Computed values

TiNiSi-type MnNiGe / PBE / net magnetic moment: 1.00 μB per atom
NdPt5 [P6/mmm], -1% uniaxial strain along [0001] / PBE / net magnetic moment: 0.53 μB per atom
MnNi3 [Pm-3m] / optB88-vdW / net magnetic moment: 1.18 μB per atom [measured: saturation moment per atom 1.1 μB (Cu3Au type, 0 K, ordered state)]
SbVSe4, 2D form / LDA / net magnetic moment: 0.00 μB per atom
CoZn3O4 [Pm, monoclinic] / HSE06 / net magnetic moment: 0.00 μB per atom
Mo3ReS8 [P-6m2, hexagonal], +3% biaxial strain parallel to (0001), zero out-of-plane strain / PBE+D3(BJ) / net magnetic moment: 0.04 μB per atom
Li4Co3OF8 [Cm, monoclinic] / HSE06 / net magnetic moment: 0.56 μB per atom
ordered ReS0.5SeTe0.5 [P3m1, trigonal] / PBEsol / net magnetic moment: 0.06 μB per atom